With r2SCAN+rVV10, we obtain for cubic Cu3TaS4(100) with a tetragonal Cu2ZnGeS4(001) overlayer a shortest distance across of 2.25 Å.
Calculations on orthorhombic Bi2S3(100) with a cubic Co2MnSi(110) overlayer with r2SCAN+rVV10 yield a shortest distance across of 2.20 Å and an interface dipole of 0.229 eV.